Computed values

When the reaction Si3H8(g) → SiH(SiH3)2* + H* (dissociative adsorption) at neighbouring atoms of two dimers in one row (bare Si and bare Si) on H-terminated Si(001)-(2×1) except at the reaction site (in-plane supercell area 2.36 nm²) is calculated with transition-state theory on RPBE//r²SCAN+rVV10 (remark: r2SCAN+rVV10 missed its lab check on barriers; the saddle may be that of another motion), the log10 of the rate of crossing the barrier in s⁻¹ (from the gas at 1 Torr, per free site, 400 °C) is -1.0, the log10 of the rate of crossing the barrier in s⁻¹ (from the gas at 1 Torr, per free site, 600 °C) is -0.5, the log10 of the rate of crossing the barrier in s⁻¹ (from the gas at 1 Torr, per free site, 800 °C) is -0.2 and the log10 of the rate of crossing the barrier in s⁻¹ (from the gas at 1 Torr, per free site, 1000 °C) is 0.0. When the reaction O-H* + NbF5 → O-NbF4* + HF (first ligand exchange) on (101) surface of α-cristobalite SiO$_2$ with 4.9 Q³ silanols per nm² (A$_{cell}$ = 1.63 nm²) is calculated with transition-state theory on RPBE//r²SCAN+rVV10 (remark: r2SCAN+rVV10 missed its lab check on barriers; the products lie above the transition state), the log10 of the rate of crossing the barrier in s⁻¹ (from the gas at 1 Torr, per free site, 200 °C) is -5.0, the log10 of the rate of crossing the barrier in s⁻¹ (from the gas at 1 Torr, per free site, 300 °C) is -4.2, the log10 of the rate of crossing the barrier in s⁻¹ (from the gas at 1 Torr, per free site, 400 °C) is -3.5, the log10 of the rate constant of crossing the barrier in s⁻¹ (from the adsorbed state, 100 °C) is 1.3, the log10 of the rate constant of crossing the barrier in s⁻¹ (from the adsorbed state, 200 °C) is 3.5 and the log10 of the rate constant of crossing the barrier in s⁻¹ (from the adsorbed state, 300 °C) is 5.0. When the etch step (*Ge)2SiF2 + HF(g) → (*Ge)SiF3 + *GeH (HF breaking the Si-Ge back bond; once the site has reacted with 1 F2) on Si$_{0.5}$Ge$_{0.5}$(100)-(2×1) surface, each dimer atom capped by one F (one Si at the site coordinated before the step to F at 1.58 and 1.59 Å and Ge at 2.37 and 2.37 Å, 1.22 nm² simulation cell) is calculated with transition-state theory on HSE06-D3(BJ)//r²SCAN+rVV10 with a ωB97M-V cluster correction (remark: r2SCAN+rVV10 missed its lab check on barriers; one random arrangement of the alloy), the log10 of the rate of crossing the barrier in s⁻¹ (from the gas at 1 Torr, per free site, 25 °C) is -15.9, the log10 of the rate of crossing the barrier in s⁻¹ (from the gas at 1 Torr, per free site, 250 °C) is -8.1, the log10 of the rate of crossing the barrier in s⁻¹ (from the gas at 1 Torr, per free site, 600 °C) is -3.8, the log10 of the rate constant of crossing the barrier in s⁻¹ (from the adsorbed state, 25 °C) is -12.9, the log10 of the rate constant of crossing the barrier in s⁻¹ (from the adsorbed state, 250 °C) is -2.2 and the log10 of the rate constant of crossing the barrier in s⁻¹ (from the adsorbed state, 600 °C) is 3.5. When the reaction N-H* + AlMe3 → N-AlMe2* + CH4 (first ligand exchange) on β-Si$_3$N$_4$(0001) with 6.0 surface NH$_2$ and 6.0 surface NH species per square nanometre (in-plane supercell area 1.50 nm²) is calculated with transition-state theory on ωB97M-V//r²SCAN+rVV10 (remark: r2SCAN+rVV10 missed its lab check on barriers), the log10 of the rate of crossing the barrier in s⁻¹ (from the gas at 1 Torr, per free site, 300 °C) is 0.1, the log10 of the rate of crossing the barrier in s⁻¹ (from the gas at 1 Torr, per free site, 400 °C) is 0.0, the log10 of the rate constant of crossing the barrier in s⁻¹ (from the adsorbed state, 100 °C) is -4.4, the log10 of the rate constant of crossing the barrier in s⁻¹ (from the adsorbed state, 200 °C) is -0.8, the log10 of the rate constant of crossing the barrier in s⁻¹ (from the adsorbed state, 300 °C) is 1.6 and the log10 of the rate constant of crossing the barrier in s⁻¹ (from the adsorbed state, 400 °C) is 3.2. When the reaction GeH4(g) → GeH3* + H* (dissociative adsorption; GeH3 goes to the C atom and H to the Si atom) at the two atoms of one dimer (bare Si and bare C) on 2×1 reconstruction of the clean Si(001) surface (in-plane supercell area 2.36 nm²) is calculated with transition-state theory on r²SCAN+rVV10 (remark: this method missed its lab check on barriers), the log10 of the rate of crossing the barrier in s⁻¹ (from the gas at 1 Torr, per free site, 400 °C) is 3.0, the log10 of the rate of crossing the barrier in s⁻¹ (from the gas at 1 Torr, per free site, 600 °C) is 2.9, the log10 of the rate of crossing the barrier in s⁻¹ (from the gas at 1 Torr, per free site, 800 °C) is 3.0, the log10 of the rate of crossing the barrier in s⁻¹ (from the gas at 1 Torr, per free site, 1000 °C) is 3.0, the log10 of the rate constant of crossing the barrier in s⁻¹ (from the adsorbed state, 400 °C) is 9.0 and the log10 of the rate constant of crossing the barrier in s⁻¹ (from the adsorbed state, 600 °C) is 9.5. We ran transition-state theory on RPBE//r²SCAN+rVV10 on the etch step NF3(g) → F (on 1 Ge) + NF2 (on 1 Ge) (NF3 breaking its N-F bond) on clean Ge(100)-p(2×2) with buckled dimers (1.28 nm² slab cell) (remark: not checked against measurements) and found that its log10 of the rate of crossing the barrier in s⁻¹ (from the gas at 1 Torr, per free site, 25 °C) is -3.3, its log10 of the rate of crossing the barrier in s⁻¹ (from the gas at 1 Torr, per free site, 250 °C) is -0.7 and its log10 of the rate of crossing the barrier in s⁻¹ (from the gas at 1 Torr, per free site, 600 °C) is 0.9.